{"formula": "copper nickel sulfide (Cu₂Ni₃S₄)", "sg": "P4̄3m, #215", "xc": "r2SCAN+rVV10", "density [g/cm³]": 5.17, "energy above competing phases [meV/atom]": 122, "cohesive energy [eV/atom]": 4.21, "states at Fermi level [per eV per atom]": 0.82}
{"formula": "cobalt copper germanide (Co₂CuGe₃)", "sg": "C2/m, #12", "xc": "r²SCAN", "density [g/cm³]": 8.17, "energy above competing phases [meV/atom]": 84, "cohesive energy [eV/atom]": 4.15, "states at Fermi level [per eV per atom]": 0.37}